DFT results

crystal & space group & system & theory & result \\
\hline
Zr$_{6}$HfN$_{7}$ & R-3m & at 3 GPa & DFT-r2SCAN & cell volume per atom 12 A^3/atom \\
TiAlCu3 & R-3m & R-3m order with 57% unlike pairs & DFT-r2SCAN & density ρ 6.702 g/cm3; mean nearest-neighbour distance 2.469 Å; lattice parameter a 4.193 Å; lattice parameter c 25.92 Å \\
Pt4Ag3Sn & I4/mmm & +2.4% biaxial strain in the (110) plane & DFT-HSE06 & calculated energy gap 0.0 eV \\
silver potassium manganese telluride AgKMnTe2 & I-4m2 & - & DFT-PBEsol & density ρ 5.423 g/cm3; mean nearest-neighbour distance 2.940 Å; lattice parameter a 4.341 Å; lattice parameter c 14.85 Å; mean bond length between the K site and its 8 nearest neighbours 3.671 Å \\